Computed values

According to r²SCAN, Mo self-diffusion along the Σ5 (310)[001] symmetric tilt grain boundary in bcc Mo (remark: this method missed its lab check) has an activation energy for Mo vacancy migration along [001] of 1.25 eV, an activation energy for Mo vacancy migration along [1-30] of 1.36 eV, a Mo SIA migration energy along [001] of 0.08 eV and a Mo SIA migration energy along [1-30] of 1.05 eV.